First-principles data

| Compound | Symmetry | Method | Formation energy per atom [eV/atom] |
|---|---|---|---|
| AuSb | P6₃/mmc | vdW-DF2 | 0.13 |
| Ca₂CdIn | P4/mmm | r2SCAN meta-GGA | -0.48 |
| Li₂AuH₅ | I4mm | MS2 | -0.08 |
| ordered CsAlSe₁.₅S₀.₅ | Pm | r2SCAN meta-GGA | -1.42 |